DFT results

Compound  System  Theory  Remark  Reaction enthalpy ΔH_r (298 K) [kJ mol⁻¹]
gas-phase ligand exchange Ir(cod)Cp + Al(CH3)3 → Ir(CH3)(cod) + Al(CH3)2Cp  cod: 1,5-cyclooctadiene  r2SCAN-D4//ωB97X-D3(BJ)  not checked against measurements  157.4